CaLa$_2$RuO$_6$ in P2$_1$/c, substitutional Sn on the Ca site (SnCa), 1-in-4 replacement
functional: HSE06
theoretical maximum gap around the Fermi energy: 1.506 eV
theoretical energy of the lowest unoccupied state relative to the highest occupied state: 1.506 eV
net magnetic moment of the simulation cell (spin only): 6 Bohr magnetons
highest spin moment of any atom: 1.565 Bohr magnetons